Calculations on CaMgZn2Al2 (space group P-3m1) with PBEsol yield an enthalpy of formation of -0.18 eV per atom.

With r2SCAN+D3(BJ), we obtain for As1 Ga2 P1 (space group R3̄m, no. 166) (remark: doubtful: it includes the strain energy of another functional's geometry) an enthalpy of formation of -0.30 eV per atom.

Calculations on Bi2 Sb2 Te3 (space group R3̄m, no. 166) with r2SCAN+rVV10 yield an enthalpy of formation of -0.09 eV per atom.

With SevenNet-l3i5 (machine-learned potential), we obtain for Cd3 Pb1 S2 Se2 (space group P1, no. 1) (P1-ordered, unlike-pair fraction 68%) an enthalpy of formation of -0.56 eV per atom.